First-principles data

formula, symmetry, case, method, remark, net μ_spin per cell [μ_B]
AlGaP2, "C2, monoclinic", "P_{Ga}⁰ defect (site 1 of 4), calculated in a cell of 32 atoms", DD-r²SCANH, doubtful, 0.000